Ba2SnTcO6 (space group P4/mmm); DFT-HSE06; largest atomic moment: 1.67 μB; magnetisation: 0.00 T; lead of parallel spins over the best other order: -218 meV per magnetic atom
CrMoCl6 (space group R3); r2SCAN+rVV10; density: 3.23 g/cm³; energy above competing phases: 8 meV/atom; cohesive energy: 3.62 eV/atom
Mn3GaAs2 (space group Cmcm); DFT-r2SCAN; density: 6.43 g/cm³; cohesive energy: 3.35 eV/atom; states at Fermi level: 0.255 per eV per atom
LiAg3O2 (space group Ibam); DFT-r2SCAN; shear modulus: 21 GPa; Young's modulus: 59 GPa
CsRh4Zn2Ge2 (space group P4/mmm); DFT-r2SCAN; energy of formation: -0.4 eV per atom
Cu2AlBS4 (space group I-4); DD-r2SCANH with spin-orbit coupling; computed band gap: 3.1 eV
Mg4CdSe5 (space group I-4); HSEsol; energy of formation: -1.3 eV per atom
RbTaSe3 (space group P63mc); DFT-HSE06; computed least direct gap: 0.22 eV
NaBi(CO3)2 (space group I222); DFT-r2SCAN; net moment: 0.0 μB per atom
MoTeSe (space group P3m1); r2SCAN+rVV10; density: 7.24 g/cm³; energy above competing phases: 31 meV/atom; cohesive energy: 4.23 eV/atom
LaPd2Si (space group Pnma); DFT-r2SCAN; volume: 19 Å³ per atom
Ba6Co5NbO17 (space group R3m); r2SCAN+U; energy of formation: -2.3 eV per atom
magnesium metaborate (MgB2O4) (space group P-1); r2SCAN+rVV10; bulk modulus: 77 GPa
AlCrSbO6 (space group P42nm); r2SCAN+U; density: 5.50 g/cm³; energy above competing phases: 21 meV/atom
MnFe2TcO6 (space group P-1); r2SCAN+U; density: 5.60 g/cm³; energy above competing phases: 36 meV/atom
Ba2YBiO6 (space group R-3); r2SCANh; net moment: 0.0 μB per atom